Computed values

formula & case & theory & remark & bond cleavage energy at 0 K [eV] \\
\hline
loss of PF$_3$ from Ru(PF$_3$)$_4$ to give Ru(PF$_3$)$_3$ in the gas phase & - & B2GP-PLYP-D3(BJ)//ωB97X-D3(BJ) & not checked against measurements; a ground state's spin is unsure & 2.02 \\
TeBr$_2$ + O channel of gas-phase TeOBr$_2$ dissociation & - & r2SCAN-D4//ωB97X-D3(BJ) & not checked against measurements & 3.85 \\
fragmentation of PdBr into palladium and bromine atoms in the vapor phase & - & ωB97M-V//ωB97X-D3(BJ) & not checked against measurements; includes a large, rough spin-orbit shift & 2.27 \\
gas-phase dissociation GaH2Et → GaHEt + H & - & ωB97M-V//ωB97X-D3(BJ) & not checked against measurements & 3.40 \\
W(NH$_2$)$_2$ + O channel of gas-phase WO(NH$_2$)$_2$ dissociation & - & r2SCAN-D4//ωB97X-D3(BJ) & not checked against measurements; a ground state's spin is unsure & 8.10 \\
gas-phase dissociation Nb(O)Me → NbMe + O & - & CCSD(T)//ωB97X-D3(BJ) & not checked against measurements; some of this molecule's thresholds have a large triples correction & 7.76 \\
the gas-phase dissociation WI3 → WI2 + I & - & r2SCAN-D4//ωB97X-D3(BJ) & not checked against measurements & 3.12 \\
the gas-phase dissociation Rh(CO)(PMe3) → Rh(PMe3) + CO & - & ωB97M-V//ωB97X-D3(BJ) & not checked against measurements & 1.63 \\
loss of OH from MoO$_2$(OH) to give MoO$_2$ in the gas phase & - & ωB97M-V//ωB97X-D3(BJ) & not checked against measurements & 4.85 \\
gas-phase dissociation RhCp(CO)(CNMe) → RhCp(CNMe) + CO & CNMe: methyl isocyanide & B2GP-PLYP-D3(BJ)//ωB97X-D3(BJ) & not checked against measurements; a ground state's spin is unsure & 2.83 \\
the gas-phase dissociation FSO3H → OSFO2 + H & parent molecule: fluorosulfonic acid & PBE0-D3(BJ)//ωB97X-D3(BJ) & not checked against measurements & 4.44 \\
gas-phase dissociation In(EtCp)Me2 → InMe2 + EtCp & - & PBE0-D3(BJ)//ωB97X-D3(BJ) & not checked against measurements & 2.47 \\
gas-phase dissociation HfCp(OH) → Hf(OH) + Cp & - & CCSD(T)//ωB97X-D3(BJ) & not checked against measurements & 4.27 \\
the gas-phase dissociation Si(iPr)Cl2 → SiCl2 + iPr & - & CCSD(T)//ωB97X-D3(BJ) & not checked against measurements & 1.76 \\
gas-phase dissociation SiMe(NH2)2 → SiMe(NH2) + NH2 & - & CCSD(T)//ωB97X-D3(BJ) & not checked against measurements & 2.76 \\
gas-phase dissociation Ga(allyl)Me → GaMe + allyl & - & B2GP-PLYP-D3(BJ)//ωB97X-D3(BJ) & not checked against measurements & 0.84 \\